First-principles data

| Compound | Symmetry | System | Theory | Result |
|---|---|---|---|---|
| TeY(11-20) surface | P6<sub>3</sub>/mmc, no. 194 | thickness t = 4.2 Å | PBE | work function 3.58 eV |
| Cd<sub>2</sub>S<sub>4</sub>SeZn<sub>3</sub> | R3m, no. 160 | - | HSE06+D4 | calculated largest gap near E<sub>F</sub> 2.163 eV; calculated occupied-unoccupied gap 2.163 eV |